DFT results

formula & case & theory & maximum retarding force on the recoiling SiHCl2 fragment [eV/Å] & height gain of the SiHCl2 at peak restoring force [Å] & emission angle θ with respect to the surface normal as the SiHCl2 comes clear [°] & lateral center-of-mass kinetic energy of SiHCl2 upon detachment from the surface [eV] & kinetic part of the SiHCl2 rovibrational energy at escape [eV] & total kinetic energy of the slab atoms at the moment the SiHCl2 comes clear [eV] \\
\hline
Si(100)-(2×1), with one H on each dimer atom, then modified (added HCl: 2.5 per nm²) & recoil ejection of SiHCl2 from the surface, kick along the outward normal to the group SiHCl2 as a whole, which has 1 Si-Si bond to the surface and whose Si lies 1.08 Å below the highest atom, 1.18 nm² cell at 0 K, one trajectory after a recoil of 4.356 eV & r2SCAN molecular dynamics & 2.05 & 0.850 & 55 & 0.22 & 0.09 & 0.59 \\